Rb2SrTaO3N (space group Pc) / r2SCAN+U ΔSCF / Ce³⁺ Stokes shift 0.30 eV